Calculated properties

| crystal | system | theory | remark | result |
|---|---|---|---|---|
| amorphous form of Ga₂O₃ | Ga atom (bonded to 4 O; 2.57 Å from the defect) at interstitial H (charge +1; as a hydroxyl; nearest metals Ga at 2.4 Å, Ga at 2.4 Å, Ga at 2.5 Å, Ga at 2.5 Å and Ga at 2.6 Å) | r2SCAN meta-GGA | not checked against measurements; a learned potential made the glass; without the cell's charged background, about 0.2 eV higher per unit of positive charge; with the core hole its sign may differ | initial-state Ga 1s binding energy relative to the average for gallium in the defect-free film -0.01 eV; initial-state contribution to the Ga 1s binding energy shift, referenced to the same atom with no defect present 0.28 eV |
| Si vacancy on the Si-terminated (112) surface of C11b WSi₂ | surface atoms displaced to the lowest-energy structure found in the as-cut cell | RPBE | the same calculation in r2SCAN missed its lab check on pure metals' adatoms; may depend on the cell's size; this form of the face wouldn't be stable in equilibrium | migration energy along [11-1] 0.91 eV; E_m⊥, migration barrier perpendicular to the [11-1] direction 0.23 eV |
| amorphous Si3N4 with 4.3 NH2 and 4.3 NH per nm² | band of the rock of CH3 bonded to Si (mixed with the antisymmetric Si-N stretch of N bonded to three Si; skeletal bend at Si bonded to three C and N; the 2nd highest in wavenumber of 4 such; one mode per cell) at the reacting site after the step N-H* + SiMe3(NMe2) → N-SiMe3* + HNMe2, 1.2 nm² cell | DFT (PBEsol) | such values missed their lab check in r2SCAN+rVV10; one small patch, and a learned potential made the glass; the product may have lower forms | wave number (harmonic) 768 1/cm |
| amorphous In-Ga-Zn oxide (In:Ga:Zn = 3:2:1) | O atom (bonded to 2 In, 1 Ga and 1 Zn; 3.95 Å from the defect) at an O vacancy holding one H (charge -1; as H on metal; the missing O was bonded to 2 In and 1 Ga; nearest metals In at 1.9 Å, In at 2.1 Å, Ga at 2.4 Å, Ga at 3.3 Å and Ga at 3.4 Å) | HSE06 on r2SCAN geometries | such values missed their lab check; a learned potential made the glass; it may ionize in a larger cell; metals trap two of the electrons, and in HSE06 such forms are almost never as stable as charge +1 | ¹⁷O C_Q -2.86 MHz |